[HSE06] RuAl2 (Fddd), substitutional hafnium impurity at the aluminum site (Hf_Al), 1-in-16 replacement (remark: doubtful: it includes the strain energy of another functional's geometry): substitution energy = 1.82 eV
[HSE06] Mg3Pb3P2TeO14 (P321), substitutional nitrogen impurity at the oxygen site (N_O) (site 3 of 3), 1-in-28 replacement: substitution energy = 5.11 eV
[PBEsol] Hf2NbMo3 (R-3m), substitutional tungsten impurity at the hafnium site (W_Hf), 1-in-8 replacement: substitution energy = 1.29 eV
[rev-vdW-DF2] CdI2-type SiS2, substitutional selenium impurity at the silicon site (Se_Si), 1-in-9 replacement: substitution energy = 2.53 eV
[GAM] Hf3Te (P1), S substituting for Te, 1 in 8 (remark: doubtful: it includes the strain energy of another functional's geometry): substitution energy = -0.77 eV
[r²SCAN] MgY2Te4 (I41/amd), Cu substituting for Mg, 1 in 4: substitution energy = 2.63 eV
[r²SCAN] WMoSe2Te2 (P-3m1), substitutional niobium impurity at the tungsten site (Nb_W), 1-in-6 replacement (remark: doubtful: it includes the strain energy of another functional's geometry): substitution energy = -1.41 eV
[PET-MAD-S 1.6 (machine-learned potential)] Sc2WRh9 (P4/mmm), substitutional niobium impurity at the tungsten site (Nb_W), 1-in-4 replacement: substitution energy = -1.06 eV
[PET-MAD-S 1.6 (machine-learned potential)] Nb2S (C2/m), substitutional selenium impurity at the sulfur site (Se_S) (site 1 of 2), 1-in-12 replacement: substitution energy = 0.64 eV
[SG4] chalcopyrite ZnSnP2 (I-42d), substitutional nitrogen impurity at the phosphorus site (N_P), 1-in-16 replacement (remark: doubtful: it includes the strain energy of another functional's geometry): substitution energy = 1.05 eV
[r2SCAN+rVV10+SOC] TiRuFeGe (F-43m), substitutional silicon impurity at the germanium site (Si_Ge), 1-in-8 replacement: substitution energy = -0.83 eV
[r²SCAN] calcite-type TiBO3 (R-3c), substitutional manganese impurity at the titanium site (Mn_Ti), 1-in-8 replacement (remark: doubtful: the cells may differ in a second way, such as a distortion that only some of them made, so their differences needn't come from the stated change): substitution energy = 0.84 eV
[OFR2] SrGa4O7 (C2/c), substitutional zinc impurity at the gallium site (Zn_Ga) (site 1 of 2), 1-in-8 replacement (remark: doubtful: it includes the strain energy of another functional's geometry): substitution energy = 3.06 eV
[r²SCAN] Hf4FeP (P4/mcc), substitutional arsenic impurity at the phosphorus site (As_P), 1-in-4 replacement: substitution energy = 0.43 eV
[PET-MAD-S 1.6 (machine-learned potential)] NbW3S6Se2 (Imm2), substitutional antimony impurity at the selenium site (Sb_Se), 1-in-4 replacement (remark: doubtful: it includes the strain energy of another functional's geometry): substitution energy = 1.75 eV
[r2SCAN+rVV10] RuCoNi6Si8 (Pm), substitutional aluminum impurity at the silicon site (Al_Si) (site 7 of 8), 1-in-16 replacement: substitution energy = 0.12 eV
[r²SCAN] Co2HfSi2 (I4/mmm), substitutional gold impurity at the silicon site (Au_Si), 1-in-10 replacement: substitution energy = 2.64 eV
[PET-OMat-S (machine-learned potential)] Pt2Ni3 (R-3m), substitutional palladium impurity at the platinum site (Pd_Pt), 1-in-14 replacement: substitution energy = 0.20 eV
[PBEsol] hexagonal Ti5Si3, substitutional nickel impurity at the titanium site (Ni_Ti) (15-fold site), 1-in-20 replacement: substitution energy = 1.44 eV
[BLYP] C15 TiCr2, substitutional tin impurity at the titanium site (Sn_Ti), 1-in-8 replacement: substitution energy = 1.19 eV
[WC] HgB4O7 (Pmn21), substitutional gallium impurity at the mercury site (Ga_Hg), 1-in-4 replacement (remark: doubtful: it includes the strain energy of another functional's geometry): substitution energy = -0.28 eV
[SevenNet-0 (machine-learned potential)] Ca2La2Ru (P2/m), Ir substituting for Ru, 1 in 6: substitution energy = -0.83 eV
[r2SCAN+SOC] TiW7 (P-4m2), substitutional zirconium impurity at the titanium site (Zr_Ti), 1-in-4 replacement (remark: doubtful: it includes the strain energy of another functional's geometry): substitution energy = 0.80 eV
[PET-OMat-S (machine-learned potential)] TiV4W (F-43m), substitutional niobium impurity at the tungsten site (Nb_W), 1-in-4 replacement: substitution energy = 0.29 eV